Simulation summary

Crystal & Space group & Theory & Result \\
\hline
rhombohedral K$_4$Ce$_3$PmS$_8$ & No. 166 & r2SCAN+rVV10 & net moment μ$_{net}$ not counting the promethium 4f electrons 3 μB per formula unit; μ$_{0M}$ excluding Pm 4f moments 0.079 T \\
monoclinic Rb$_2$CePmSe$_4$ & No. 10 & r2SCAN+rVV10 & net moment μ$_{net}$ not counting the promethium 4f electrons 0.00 μB per formula unit \\